antiperovskite Ca$_{3}$SnO (space group #221), (110) facet by r2SCAN -> ionisation energy 1.86 eV